DFT results

- Zr3HfSb4 (space group P3m1): r²SCAN reflectance (λ = 450 nm) 43 %, reflectance (λ = 550 nm) 42 %, reflectance (λ = 633 nm) 45 %, reflectance (λ = 650 nm) 46 %
- Ga5Zn (space group P4/mmm): r²SCAN reflectance (λ = 450 nm) 93 %, reflectance (λ = 550 nm) 93 %, reflectance (λ = 633 nm) 93 %, reflectance (λ = 650 nm) 93 %
- PtNiFe2 (space group Pmmm): r²SCAN reflectance (λ = 450 nm) 58 %, reflectance (λ = 550 nm) 64 %, reflectance (λ = 633 nm) 61 %, reflectance (λ = 650 nm) 60 %
- InPd2Mg2 (space group P4/mbm): r²SCAN reflectance (λ = 450 nm) 63 %, reflectance (λ = 550 nm) 70 %, reflectance (λ = 633 nm) 76 %, reflectance (λ = 650 nm) 77 %
- Pd2Ge (space group P4/nmm): r²SCAN reflectance (λ = 450 nm) 49 %, reflectance (λ = 550 nm) 53 %, reflectance (λ = 633 nm) 62 %, reflectance (λ = 650 nm) 64 %
- Rh2LaGeN (space group Cmcm): r²SCAN reflectance (λ = 450 nm) 49 %, reflectance (λ = 550 nm) 50 %, reflectance (λ = 633 nm) 50 %, reflectance (λ = 650 nm) 52 %
- NiNbRbS3 (space group P21/m): r²SCAN reflectance (λ = 450 nm) 30 %, reflectance (λ = 550 nm) 29 %, reflectance (λ = 633 nm) 30 %, reflectance (λ = 650 nm) 29 %
- GaNiY2 (space group P4/mmm): r²SCAN reflectance (λ = 450 nm) 46 %, reflectance (λ = 550 nm) 49 %, reflectance (λ = 633 nm) 51 %, reflectance (λ = 650 nm) 51 %
- AuRhLa (space group P21/c): r²SCAN reflectance (λ = 450 nm) 48 %, reflectance (λ = 550 nm) 51 %, reflectance (λ = 633 nm) 52 %, reflectance (λ = 650 nm) 52 %
- In3Au8Ca (space group R3m): r²SCAN reflectance (λ = 450 nm) 56 %, reflectance (λ = 550 nm) 59 %, reflectance (λ = 633 nm) 65 %, reflectance (λ = 650 nm) 66 %
- AlGaFe6 (space group P4/mmm): r²SCAN reflectance (λ = 450 nm) 55 %, reflectance (λ = 550 nm) 65 %, reflectance (λ = 633 nm) 70 %, reflectance (λ = 650 nm) 70 %
- Zn8Ag (space group C2/m): r²SCAN reflectance (λ = 450 nm) 79 %, reflectance (λ = 550 nm) 74 %, reflectance (λ = 633 nm) 73 %, reflectance (λ = 650 nm) 72 %
- Sn3Pd (space group Cmce): r²SCAN reflectance (λ = 450 nm) 70 %, reflectance (λ = 550 nm) 70 %, reflectance (λ = 633 nm) 70 %, reflectance (λ = 650 nm) 70 %
- Mo2Nb6Ti (space group C2/m): r²SCAN reflectance (λ = 450 nm) 58 %, reflectance (λ = 550 nm) 58 %, reflectance (λ = 633 nm) 60 %, reflectance (λ = 650 nm) 61 %
- Pd2Zr2Mg (space group P4/mbm): r²SCAN reflectance (λ = 450 nm) 55 %, reflectance (λ = 550 nm) 55 %, reflectance (λ = 633 nm) 54 %, reflectance (λ = 650 nm) 54 %
- Zn8AgCu2 (space group C2/m): r²SCAN reflectance (λ = 450 nm) 75 %, reflectance (λ = 550 nm) 74 %, reflectance (λ = 633 nm) 76 %, reflectance (λ = 650 nm) 77 %
- Au5Pd6Sc (space group Immm): r²SCAN reflectance (λ = 450 nm) 57 %, reflectance (λ = 550 nm) 57 %, reflectance (λ = 633 nm) 59 %, reflectance (λ = 650 nm) 58 %
- InCe3 (space group Pm-3m): r²SCAN reflectance (λ = 450 nm) 56 %, reflectance (λ = 550 nm) 61 %, reflectance (λ = 633 nm) 66 %, reflectance (λ = 650 nm) 65 %
- TmRe2 (space group P63/mmc): r²SCAN reflectance (λ = 450 nm) 56 %, reflectance (λ = 550 nm) 61 %, reflectance (λ = 633 nm) 66 %, reflectance (λ = 650 nm) 66 %
- Zr2CoIr3Si4 (space group P-4m2): r²SCAN reflectance (λ = 450 nm) 51 %, reflectance (λ = 550 nm) 50 %, reflectance (λ = 633 nm) 55 %, reflectance (λ = 650 nm) 56 %
- Al8Cu4Sr (space group I4/mmm): r²SCAN reflectance (λ = 450 nm) 71 %, reflectance (λ = 550 nm) 66 %, reflectance (λ = 633 nm) 65 %, reflectance (λ = 650 nm) 65 %
- RhP3 (space group Im-3): r²SCAN reflectance (λ = 450 nm) 47 %, reflectance (λ = 550 nm) 44 %, reflectance (λ = 633 nm) 42 %, reflectance (λ = 650 nm) 41 %
- RuMnYC2 (space group I-4m2): r²SCAN reflectance (λ = 450 nm) 45 %, reflectance (λ = 550 nm) 50 %, reflectance (λ = 633 nm) 51 %, reflectance (λ = 650 nm) 52 %
- In3AuCa (space group P21/m): r²SCAN reflectance (λ = 450 nm) 66 %, reflectance (λ = 550 nm) 64 %, reflectance (λ = 633 nm) 66 %, reflectance (λ = 650 nm) 66 %